DFT results

an O vacancy near the interface of amorphous HfO2 on amorphous InGaZn4O7 (6.7 Å into the amorphous InGaZn4O7 from interface 1) was studied in TASK (remark: one site in one model; shallow levels aren't counted; a lower structure may be missing), where its thermodynamically stable charge state with E_F at the valence band maximum of amorphous InGaZn4O7 equals 2 e and its equilibrium defect charge in the n-type limit, E_F = E_C of amorphous InGaZn4O7 equals 0.00 e.
Within HSE06, oxygen vacancy with 2 incorporated hydrogen atoms near the interface of amorphous Al2O3 on amorphous InGaZn4O7 (in the amorphous InGaZn4O7, 2.2 Å away from interface 1) (remark: one site in one model; shallow levels aren't counted; the passivant doesn't stay bonded at the defect; includes a wider rearrangement of the stack) is found to have a thermodynamically stable charge state with E_F at the valence band maximum of amorphous InGaZn4O7 of 4 e and an equilibrium defect charge in the n-type limit, E_F = E_C of amorphous InGaZn4O7 of 0.00 e.